DFT results

- the gas-phase reaction CH3NCCH2 → CH2CN + CH3: r2SCAN+rVV10//PBE0-D3(BJ) reaction enthalpy ΔrH at T = 298 K 203.7 kJ mol⁻¹
- gas-phase reaction WH2Cp2 → WCp2 + H2: PBE0-D3(BJ) (remark: not checked against measurements) reaction enthalpy ΔrH at T = 298 K 177.4 kJ mol⁻¹, entropy change of the reaction at 298 K and 1 bar 160 J/(mol K)
- gas-phase reaction WH2Cp2 → WH2Cp + Cp: CCSD(T)//PBE0-D3(BJ) (remark: not checked against measurements; a ground state's spin is unsure) reaction enthalpy ΔrH at T = 298 K 551.2 kJ mol⁻¹
- gas-phase reaction CoCp2 → Co + [CH]1[CH][CH][CH]([CH]2[CH][CH][CH][CH]2)[CH]1: r2SCAN-D4//PBE0-D3(BJ) (remark: not checked against measurements; a ground state's spin is unsure) reaction enthalpy ΔrH at T = 298 K 486.9 kJ mol⁻¹
- In(CH3)3 + BH3 → InH(CH3)2 + BH2CH3 (gas-phase ligand exchange): PW6B95-D3(BJ)//ωB97X-D3(BJ) (remark: not checked against measurements) enthalpy change of the reaction at 298 K -37.9 kJ mol⁻¹
- the gas-phase oxidative addition RhCl(PF3) + SiH2Cl2 → Rh(SiH2Cl)Cl2(PF3): CCSD(T)//ωB97X-D3(BJ) (remark: the same calculation in ωB97M-V missed its lab check on transition metals' reaction enthalpies) enthalpy change of the reaction at 298 K -118.5 kJ mol⁻¹
- the gas-phase ligand exchange Si(CH3)4 + AlH3 → SiH(CH3)3 + AlH2(CH3): PBE0-D3(BJ)//ωB97X-D3(BJ) (remark: not checked against measurements) enthalpy change of the reaction at 298 K 1.5 kJ mol⁻¹
- gas-phase reaction Zn(OiPr)2 + HF → ZnF(OiPr) + iPrOH: PBE0-D3(BJ) (remark: not checked against measurements) reaction enthalpy ΔHr at T = 298 K -28.5 kJ mol⁻¹, ΔrS(298 K, 1 bar) 37 J/(mol K)